Computed values

orthorhombic Nb2V2W (Cmcm, no. 63)
functional: r²SCAN
calculated band-gap energy: 0.00 eV